When the (110) surface of Sn4SeTe3 (space group P2/c) (11.1 Å film) is calculated with HSE, the computed band gap is 0.69 eV. We ran HISS on InMgPt (space group F-43m, cubic) and found that its volume is 21.1 Å³ per atom. We ran HSEsol on neutral antisite In on the Sb sublattice in Au4InSb (space group P2/c, monoclinic) (24-atom supercell) and found that its density of states within about 0.4 eV of the Fermi level is 0.303 states/eV per atom. When Sn2SiGeN4 (space group Cm) is calculated with HSE, the hole mass (harmonic mean over directions) is 0.614 m_e. When Hf2Zr2Se5Te3 (space group P3m1) is calculated with optB88-vdW, the density of states within about 0.4 eV of the Fermi level is 0.246 states/eV per atom. When Au substituting for Co (site 1 of 2) in RuCo2CuAl4 (space group P4/mmm) (1 in 8) is calculated with r²SCAN, the density of states within about 0.4 eV of the Fermi level is 0.333 states/eV per atom. When orthorhombic As2Si is calculated with evGW0@r2SCAN, the computed smallest direct gap is 1.854 eV. We ran r²SCAN on a neutral vacant Ga site in GaInSSe (space group Pmn2_1, orthorhombic) (32-atom simulation cell, with respect to the elemental phases) (remark: doubtful: it includes the strain energy of another functional's geometry) and found that its formation energy is 3.49 eV. When N replacing O in AuO (space group I4_1/a, tetragonal) (1/16 substitution) is calculated with DD-RSH-CAM, the computed widest gap near the Fermi level is 1.436 eV, the computed gap between filled and empty levels is 1.436 eV, the net spin moment of the cell is 1 μB and the largest spin moment on one atom is 0.642 μB. When Ca replacing Pt in A15 PtTi3 (1/8 substitution) is calculated with r²SCAN, the density of states within about 0.4 eV of the Fermi level is 1.117 states/eV per atom. When GeIr4Si3Ti4 (space group Pm, monoclinic) is calculated with GGA-PBEsol, the density of states within about 0.4 eV of the Fermi level is 0.649 states/eV per atom and the energy of mixing from TiIrSi and TiIrGe in the Pnma structure is -1.001 meV/atom. When ordered Cd0.6Hg0.4Te (100) (space group Imm2, orthorhombic) (thickness t = 4.6 Å) is calculated with r2SCAN+D3(BJ), the ionization energy is 5.44 eV. We ran GGA-PBEsol on Hf3Mo2Si4Zr (space group Amm2, orthorhombic) and found that its computed band gap is 0.00 eV. We ran r²SCAN on GaSr3Zn3 (space group P-1, triclinic) and found that its lattice constant a is 4.663 Å, its lattice constant b is 6.088 Å and its lattice constant c is 15.04 Å. We ran GGA-PBEsol on BiMgPt6 (space group P4/mmm, tetragonal) and found that its density of states within about 0.4 eV of the Fermi level is 0.522 states/eV per atom. We ran GGA-PBEsol on Al2MgSSe3 (space group Cm, monoclinic) (remark: doubtful) and found that its hole mass (harmonic mean over directions) is 0.696 m_e. We ran r²SCAN on the (11-20) surface of GdTlSe2 (space group R-3m) (8.3 Å film) and found that its largest spin moment on one atom is 6.796 μB. When a neutral vacant O site (site 4 of 6) in O6Sc3Zr (space group P2_1/m, monoclinic) (40-atom supercell) is calculated with r2SCAN+rVV10, the density of states within about 0.4 eV of the Fermi level is 0.105 states/eV per atom. When MgO4SnZn (space group Imma, orthorhombic) is calculated with TPSS (remark: doubtful: it includes the strain energy of another functional's geometry), the formation energy is -1.98 eV per atom. When Mo2RuTi2 (110) (space group I4/mmm, tetragonal) (thickness t = 8.7 Å) is calculated with r2SCAN+D3(BJ)-ATM, the computed band gap is 0.00 eV. When PbSe2 (space group I4/mcm, tetragonal) is calculated with MACE-MPA-0 (machine-learned potential), the volume is 27.4 Å³ per atom. We ran r2SCAN+SOC on Cu4RhZn5 (101) (space group P4/mmm, tetragonal) (thickness t = 11.6 Å) (remark: doubtful) and found that its density of states within about 0.2 eV of the Fermi level is 0.301 states/eV per atom. When BaFe2O9SnSr2 (space group P-3m1, trigonal) is calculated with r²SCAN, the density is 6.199 g/cm³, the mean distance to the nearest neighbour is 2.107 Å, the lattice constant a is 5.583 Å, the lattice constant c is 6.816 Å, the mean distance from Sr to its 12 nearest neighbours is 2.784 Å and the mean distance from Ba to its 12 nearest neighbours is 2.799 Å. When Fr2Tl3I5 (space group C2/m) is calculated with HLE16 (remark: doubtful), the electron effective mass is 1.31 electron masses. We ran HSE on B4ScV (11-20) (space group P6/mmm, hexagonal) (thickness t = 7.6 Å) and found that its computed band gap is 0.00 eV. We ran GGA-PBEsol on H2InO5P (100) (space group P-1, triclinic) (thickness t = 10.4 Å) and found that its ionization energy is 6.79 eV. When Cd2K2Rb2SiSn (space group Amm2, orthorhombic) is calculated with PET-OMat-S (machine-learned potential), the transverse speed of sound in a polycrystal is 1.415 km/s and the elastic Debye temperature is 138.7 K. We ran HSE03 on C3FeLa3 (110) (space group Cmcm, orthorhombic) (thickness t = 13.4 Å) (remark: doubtful: it includes the strain energy of another functional's geometry) and found that its surface energy is 1.59 J/m². We ran HSE on a neutral vacant P site in LuO8P2Rb3 (space group P-3m1, trigonal) (42-atom simulation cell, with respect to the elemental phases) (remark: doubtful: it includes the strain energy of another functional's geometry) and found that its formation energy is 12.83 eV. We ran LDA on a neutral vacant Te site (next to 1 Cd and 3 Mg) in Cd3MgSTe3 (space group R3m, rhombohedral) (32-atom simulation cell, with respect to the elemental phases) (remark: doubtful: it includes the strain energy of another functional's geometry) and found that its formation energy is 3.43 eV. When CdCl6CsSc (11-20) (space group P312, trigonal) (thickness t = 10.0 Å) is calculated with LDA, the ionization energy is 7.39 eV. We ran r²SCAN on ordered Hf0.5Zr2.5Ru2 (110) (space group P4/mmm, tetragonal) (thickness t = 4.6 Å) (remark: doubtful) and found that its density of states within about 0.2 eV of the Fermi level is 0.812 states/eV per atom.